orthorhombic Nb3V3Sb2 in Pmm2, #25 by DFT-r2SCAN -> real part ε1 of the complex permittivity for 633 nm light 0.53, imaginary part of the dielectric function at 633 nm 32
monoclinic La2Co in C2/m, #12 by r2SCAN+rVV10 -> real part ε1 of the complex permittivity for 633 nm light 0.23, imaginary part of the dielectric function at 633 nm 26